DFT results

Formula & Symmetry & System & Method & Remark & Result \\
\hline
NaAlS2 & R-3m & - & PBEsol & - & cell volume per atom 18 A^3/atom \\
SrAuAs & P-6m2 & - & r2SCAN & without LO-TO splitting & ω_max(Γ) 160 cm⁻¹ \\
CaCdHgF6 & Imm2 & same cell size and shape as SrCaHgF6 & PBEsol & - & lowest optical phonon frequency at Γ (imaginary shown as negative) 41.81 cm⁻¹; ε_∞ (isotropic average) 2.962; n_∞ (orientational average) 1.721 \\
Be2Cd2SeTe3 & Amm2 & - & PET-OMat-S (machine-learned potential) & - & modulus of rigidity (Hill average) 22.12 GPa; Young's modulus E in the Hill approximation 57.27 GPa; VRH Poisson's ratio 0.295; v_L (polycrystal) 3.775 km s⁻¹; aggregate shear-wave velocity V_S 2.037 km s⁻¹; elastic Debye temperature θ_D 224.4 K \\
Sn2PbGeSe2Te2 & Pm & biaxial ε_∥ = -0.8%, (001) plane & r2SCAN+rVV10 & without LO-TO splitting & ω_max(Γ) 195 cm⁻¹ \\
CsGaF4 & P4/mmm & - & PET-MAD-S 1.6+D3(BJ) (machine-learned potential) & - & cell volume per atom 16 A^3/atom \\
LuAgSeTe & R-3m & - & PBEsol & - & formation energy per atom -0.9 eV atom⁻¹ \\
Nb3MoW & Cmcm & - & PBEsol & - & v_L (polycrystal) 5.393 km s⁻¹; aggregate shear-wave velocity V_S 2.569 km s⁻¹; elastic Debye temperature θ_D 337.3 K \\